DFT results

aluminum nitride, Be_Al–Mg_Al complex, charge -1, spin 1/2, about Cs symmetry, nucleus: Be with 4 N at 1.79 to 1.85 Å, part of the defect, 1.83 Å from the atom with the most spin by PBEsol on HSE06 geometries → ⁹Be isotropic hyperfine interaction constant a 2.98 MHz, ⁹Be anisotropic hyperfine parameter b (A∥ = a + 2b) -0.53 MHz, e²qQ/h (⁹Be) 0.41 MHz, local spin population from Voronoi analysis 0.002 electrons
gallium nitride, Be_Ga–Mn_Ga complex, charge -1, spin 2, about Cs symmetry, nucleus: Be with 4 N at 1.82 to 1.83 Å, part of the defect, 3.13 Å from the atom with the most spin by r2SCAN on HSE06 geometries → ⁹Be isotropic hyperfine interaction constant a -0.90 MHz, ⁹Be anisotropic hyperfine parameter b (A∥ = a + 2b) -0.35 MHz, e²qQ/h (⁹Be) 0.10 MHz, local spin population from Voronoi analysis 0.014 electrons
corundum (alumina), Be_Al defect, charge +1, spin 1, about C1 symmetry, nucleus: Be with 3 O at 1.58 to 1.60 Å, part of the defect, 2.8 Å from the atom with the most spin by r2SCAN on HSE06 geometries → ⁹Be isotropic hyperfine interaction constant a 0.21 MHz, ⁹Be anisotropic hyperfine parameter b (A∥ = a + 2b) -0.22 MHz, e²qQ/h (⁹Be) 2.05 MHz, local spin population from Voronoi analysis -0.003 electrons